Calculated properties

We ran DFT-r2SCAN on RbSc2F7 in P4/mmm and found that its E_form is -4.02 eV/atom.
When PbAl2O4 (lead aluminate) in I-4 is calculated with DFT-PBE, the E_form is -2.41 eV/atom.
We ran DFT-PBE on MgBeSiO4 in I-4 and found that its E_form is -2.74 eV/atom.
We ran DFT-HSE06 on scheelite zirconium orthogermanate and found that its E_form is -2.66 eV/atom.
When Na2LaBiTe4 in C2/m is calculated with HSE06+D3, the E_form is -1.11 eV/atom.
We ran DFT-PBE on La5Pt2Te in I4/mcm and found that its E_form is -0.96 eV/atom.
We ran DFT-r2SCAN on PtSbTe in P213 and found that its E_form is -0.43 eV/atom.
When CsTl2TaS4 in P-421c is calculated with DFT-r2SCAN, the E_form is -1.06 eV/atom.
We ran r2SCAN+U on BaFe2O4 in C2 and found that its E_form is -2.15 eV/atom.
When NdTl2 in Imma is calculated with DFT-PBE, the E_form is -0.25 eV/atom.
We ran DFT-r2SCAN on Y2HgGe2 in P4/mbm and found that its E_form is -0.77 eV/atom.
We ran DFT-PBE on RhReO2Cl4 in C2/m and found that its E_form is -0.92 eV/atom.